Computed values

[HSE06 at r2SCAN's lattice] monoclinic HfO₂ [P2₁/c, no. 14], H-S pair (Hᵢ–S_O), charge +3, at a 3-fold site of O, C1 symmetry, local vibrational mode: the 2nd highest of 2, a bend or wag of H across its bond to O: harmonic wavenumber = 953 cm-1
[ωB97M-V//ωB97X-D3(BJ)] electron-impact fragmentation of AgCl(PH₃) gas into the cation Ag(PH₃)⁺ and the atomic anion Cl⁻ (remark: not checked against measurements): thermochemical threshold energy at 0 K = 6.46 eV
[r2SCAN+rVV10] adsorbed HBr on bare Co(0001), molecular adsorption, coverage 1.19 nm⁻² (remark: at best metastable, as a reacted form is lower in r2SCAN+rVV10): net Bader charge on the adsorbate = 0.04 e, work function change on adsorption = -0.62 eV, magnitude of the adsorbate's Hirshfeld spin moment = 0.02 μB
[r²SCAN] O vacancy with added NH near the interface of amorphous Al₂O₃ on amorphous InGaZnO₄, z = 1.5 Å into amorphous InGaZnO₄, with z = 0 at interface 1 (remark: one site in one model; a metastable level in HSE06; the glass itself may hold the carrier; the passivant doesn't stay bonded at the defect; includes a wider rearrangement of the stack; the same calculation in HSE06 missed its lab check): transition level above valence band of amorphous InGaZnO4 (+4/+3) = 0.57 eV